Within r²SCAN+rVV10, a Pca2_1 Hf0.5Zr0.5O2 (111) slab in vacuum (3 cation layers) (polar axis: c, ordering: alternate Hf and Zr planes, cell area: 45 Å², adsorbed per face: 4 H2O/cell, positive-to-negative face transfer: 1 H⁺/cell) (remark: not checked against measurements) is found to have an avg. O bond length (O CN = 3, positive polar face) of 2.13 Å, an average Bader charge of 3-fold coordinated O on the positive polar surface of -1.32 e, an avg. O bond length (O CN = 4, positive polar face) of 2.18 Å, an average Bader charge of 4-fold coordinated O on the positive polar surface of -1.33 e, an average length of the bond from OH to its 1 coordinating metal ion at the positive polar termination of 2.11 Å and a mean net charge from Bader analysis of OH with 1 cation neighbour on the polarisation's positive face of -0.68 e.